{"compound": "gas-phase reaction Si(CH3)3(NHSi(CH3)3) + Si(OH)(OSiH3)3 → Si(OH)(CH3)3 + Si(CH3)3(NHSi(OSiH3)3)", "system": "second reactant: a molecular model of a lone silanol; surface modeled: silica", "method": "ωB97M-V//ωB97X-D3(BJ)", "Eckart tunneling correction factor for the highest transition state at 100 °C": 1, "Eckart tunneling correction factor for the highest transition state at 200 °C": 1, "Eckart tunneling correction factor for the highest transition state at 300 °C": 1, "Eckart tunneling correction factor for the highest transition state at 400 °C": 1}
{"compound": "native oxide of tungsten, modeled as amorphous WO₃ with 4.1 OH per nm²", "system": "reaction OH* + AcOH → OAc* + H2O (AcOH = acetic acid), 1.46 nm² cell, gas at 10 Pa", "method": "transition-state theory on rev-vdW-DF2//r²SCAN+rVV10", "remark": "this method missed its lab check on sticking probabilities; from a constrained structure, not a true saddle; one patch of a glass that a learned potential made; with estimated vibrations", "Arrhenius parameter E_a for the rate constant from the adsorbed state at 250 °C [eV]": 1.14, "log k (base 10, k in s⁻¹) for the surface reaction from the adsorbed state at 250 °C": 3.1, "log10 of the reaction probability at 250 °C": -5.5}
{"compound": "gas-phase reaction SnMe3(CF3) → SnMe3 + CF3", "method": "a collision-limit estimate on r²SCAN-D4//PBE0-D3(BJ)", "remark": "not checked against measurements", "upper bound on log10(k∞/s⁻¹) at 200 °C": -10.6, "upper bound on log10(k∞/s⁻¹) at 300 °C": -5.4, "upper bound on log10(k∞/s⁻¹) at 400 °C": -1.7}
{"compound": "amorphous In-Ga-Zn oxide (In:Ga:Zn = 1:3:6)", "system": "Zn atom (bonded to 4 O; 3.76 Å from the defect) at an O vacancy holding one H (charge +1; as H on metal; the missing O was bonded to 1 In, 1 Ga and 2 Zn; nearest metals Ga at 1.9 Å, Zn at 2.0 Å, Zn at 2.4 Å, In at 2.8 Å and Zn at 3.6 Å)", "method": "r²SCAN", "remark": "such values missed their lab check; a learned potential made the glass", "electric quadrupole interaction constant C_Q(⁶⁷Zn) [MHz]": 18.0, "asymmetry η_Q of the quadrupole coupling tensor": 0.69}
{"compound": "reaction of adsorbed H₂O with adsorbed I to give adsorbed HI and OH on silicon-terminated PtSi(011) (lattice constants b < a < c)", "method": "optB88-vdW//rev-vdW-DF2", "remark": "the same calculation in rev-vdW-DF2 missed its lab check", "reaction barrier referenced to the separately adsorbed reactants [eV]": 0.38}
{"compound": "amorphous In-Ga-Zn oxide (In:Ga:Zn = 3:1:2)", "system": "O vacancy holding one H (charge 0; as H on metal; the missing O was bonded to 3 In and 1 Ga; nearest metals In at 2.0 Å, Ga at 2.1 Å, In at 2.2 Å, In at 2.3 Å and Zn at 3.2 Å)", "method": "r²SCAN", "remark": "not checked against measurements; a learned potential made the glass; it may ionize in a larger cell; this form is never the stable one in HSE06", "square root of the second central moment of the full EPR spectrum due to In, Ga and H hyperfine interactions [mT]": 310.0, "residual In, Ga and H hyperfine-induced ESR width without the dominant nucleus (SD of the full spectrum about its centre) [mT]": 200.7, "unpaired-spin participation ratio relative to the cell size (about 170 atoms)": 0.061}
{"compound": "reaction CoO(Cp)* → CoO* + (Cp)* on Co(0001)", "method": "harmonic transition-state theory on rev-vdW-DF2", "remark": "this method missed its lab check on barriers; the saddle has no imaginary mode on a rigid slab; the barrier may be far too high, as the path may not begin at the reactant's lowest pose", "log10 of the forward rate constant in s⁻¹ at 200 °C": 5.6, "log10 of the forward rate constant in s⁻¹ at 300 °C": 6.9, "log10 of the forward rate constant in s⁻¹ at 400 °C": 7.8, "log10 of the backward rate constant in site⁻¹ s⁻¹ at 300 °C and unit coverages": 9.5}
{"compound": "bare (100) face of TiN", "system": "full inhibitor layer of trichloro(propyl)silane (bound by Si(nPr)Cl3 → SiC3H7Cl2* + Cl*), 1.78 nm² cell, 1.7 molecules per nm²", "method": "RPBE//r²SCAN+rVV10", "remark": "r2SCAN+rVV10 missed its lab check on layers' densities and losses; its electronic state is in doubt", "reaction energy per molecule, averaged over the layer [eV]": -0.35, "reaction energy of putting back the most weakly held molecule [eV]": 0.07}
{"compound": "hydroxylated α-quartz SiO₂(0001) with 9.7 geminal silanols per nm², after adsorption of 1.4 HF per nm²", "system": "1.44 nm² cell", "method": "RPBE//r²SCAN+rVV10", "modification-induced vacuum level shift, measured against the potential deep inside the slab [eV]": -0.33}
{"compound": "SF₄/hydroxylated m-ZrO₂(-111), bridging OH density 4.5 nm⁻²", "system": "coverage 0.75 per nm², reacted: split into SF3 (on O and Zr) and F (on Zr), 1 S-F bond opened", "method": "r²SCAN+rVV10", "remark": "not checked against measurements; other products may be lower", "E_ads for reactive adsorption from the gas phase (negative if exothermic) [eV]": -1.48}
{"compound": "amorphous oxide with a metal composition of In:Ga:Zn = 4:2:3", "system": "In atom (bonded to 6 O; 2.90 Å from the defect) at interstitial H (charge -1; as a hydroxyl; nearest metals Ga at 2.4 Å, Zn at 2.6 Å, Zn at 2.8 Å, In at 2.9 Å and Ga at 3.0 Å)", "method": "HSE06 on r²SCAN geometries", "remark": "such values missed their lab check, which had only other elements; a learned potential made the glass; metals trap two of the electrons, and in HSE06 such forms are almost never as stable as charge +1", "C_Q (e²qQ/h) of ¹¹⁵In [MHz]": -169}
{"compound": "β-silicon nitride", "system": "complex of the N vacancy and Si-site Mg, charge 0, spin 1/2, on the N site with 3 Si at a mean 1.73 Å, about Cs symmetry, nucleus: Mg with 3 N at 1.93 to 1.94 Å, part of the defect, 3.2 Å from the atom with the most spin", "method": "HSE", "remark": "this charge is never the stable one; the isotropic part lacks core polarization", "magnesium-25 hyperfine interaction along the principal axis of weakest coupling [MHz]": -7.58, "²⁵Mg principal hyperfine coupling constant of intermediate magnitude [MHz]": -7.67, "largest-magnitude principal value of the ²⁵Mg hyperfine tensor [MHz]": -12.3}
{"compound": "gas-phase dissociation ScCp⁺ → Sc⁺ + Cp", "method": "ωB97M-V//ωB97X-D3(BJ)", "remark": "not checked against measurements", "fragmentation energy at 0 K [eV]": 4.56}
{"compound": "EtSH adsorbed on Si(111), with one Cl on each top Si atom", "system": "coverage 0.87 per nm², intact", "method": "ωB97M-V//r²SCAN+rVV10", "remark": "not checked against measurements", "E_ads (negative for stable adsorption) [eV]": -0.28}
{"compound": "the gas-phase dissociative ionization e⁻ + Ni(acac)2 → Ni(acac) + acac⁺ (rearranged) + 2 e⁻", "system": "acac: acetylacetonato", "method": "r²SCAN-D4//ωB97X-D3(BJ)", "remark": "not checked against measurements; a ground state's spin is unsure", "thermodynamic energy threshold E_thr at 0 K [eV]": 12.53}
{"compound": "reaction Ti(CH3CH(CH3)O)4(g) + 3/2 [AlI3]2(g) + 5/2 H2(g) → Al3Ti(s) + 4 CH3C(CH3)O(g) + 9 HI(g)", "method": "optB88-vdW//rev-vdW-DF2", "remark": "this method missed its lab check, putting depositions too far uphill", "reaction energy (electronic) [eV]": 16.25, "Δ_rG at 200 °C, p_i = 1 bar for every gas [eV]": 9.37, "Δ_rG at 300 °C, p_i = 1 bar for every gas [eV]": 8.15, "Δ_rG at 400 °C, p_i = 1 bar for every gas [eV]": 6.94}